{"compound": "clean monoclinic ZrO2(-111) slab", "system": "surface Zr atom (bonded to 6 O, and to O of the adsorbate; 1.1 Å below the adsorbate-free surface's top heavy atom) beside intact adsorbed SiMe3(OMe), areal coverage of 0.75 per square nanometer", "method": "r²SCAN+rVV10", "remark": "at best metastable, as a reacted form is lower", "Zr-O bond length (min) [angstrom]": 2.10, "longest Zr–O bond length [angstrom]": 2.31, "substrate–adsorbate bond distance d(Zr–O) [angstrom]": 2.38}